Computed values

Within PBEsol (partly with r2SCAN force constants) + T-matrix and Boltzmann transport, a Mg interstitial defect (Mg<sub>i</sub>) in corundum-type gallium oxide (1×10²⁰ cm⁻³ of defects in the +2 charge state, neglecting phonon-carrier scattering) (remark: the same calculation in r2SCAN missed its lab check on dopants that give free carriers; the defect's scattering is probably a little low) is found to have an in-plane (⊥ c) lattice thermal conductivity at 300 K of 12.2 W m-1 K-1 and a c-axis lattice thermal conductivity κ<sub>L</sub> at 300 K of 12.8 W m-1 K-1. Within r2SCAN+rVV10 with HSE06 band edges, a Ca-on-Ge substitution (Ca<sub>Ge</sub>) in triclinic Ge<sub>4</sub>S<sub>3</sub>Se (P-1) (ordered compound, not a random alloy, Wyckoff site 2i, 3 × S at d<sub>avg</sub> = 2.44 Å) is found to have a stable dopant charge state q (the only one) of 0.00 e. Within r2SCAN+rVV10, the band of the antisymmetric C-H stretch of CH3 bonded to Si (4 modes per cell) at the reacting site after the step O-H* + SiMe3(OMe) → O-SiMe2(OMe)* + CH4 on OH-terminated amorphous SiO<sub>2</sub> (4.1 OH nm⁻²) (supercell cross-section 1.5 nm²) (remark: such values missed their lab check in r2SCAN+rVV10; one small patch, and a learned potential made the glass; the product may have lower forms) is found to have a position of the band's lowest-lying mode in the harmonic approximation of 3105 cm⁻¹ and a harmonic wave number of the uppermost mode in the band of 3114 cm⁻¹. A C atom (bonded to N and 2 C; one of 2 alike) of intact adsorbed benzotriazole on (111)-oriented CoSi<sub>2</sub> with a bare surface ending in the atomic planes Si, Co, Si (surface concentration Γ = 0.91 nm⁻²) was studied in PBEsol ΔSCF on r2SCAN+rVV10 geometries (remark: not checked against measurements), where its core-level C 1s binding-energy shift (relative to C bonded to N and 2 C in gaseous benzotriazole, a mean over 2 such atoms, after adding the adsorbate-free surface's work function) equals -0.26 eV.